DFT results

crystal  symmetry  theory  remark  result
antifluorite potassium sulfide  -  GGA-PBEsol  -  electron effective mass m* 0.35 m_0
AgNi  P-3m1  GGA-PBEsol  -  ρ_calc 10.11 g/cm3; average nearest-neighbor distance 2.537 angstrom; unit cell dimension a 2.701 angstrom; c 8.662 angstrom; average distance from the Ag site to its 12 nearest neighbors 2.754 angstrom
Ag2GaIn  P4/mmm  LDA  -  D(E) averaged from about 0.2 eV below to about 0.2 eV above EF 0.316 states/eV per atom
TiC2  P6/mmm  PET-OMat-S (machine-learned potential)  doubtful: it relaxed to a cell whose proportions differ from the given one's by over 8%  cell volume per atom 8.5 A^3/atom